Q: What does PBE give for γ′-PdFe3N?
A: The magnetic moment is 1.66 μ_B/atom.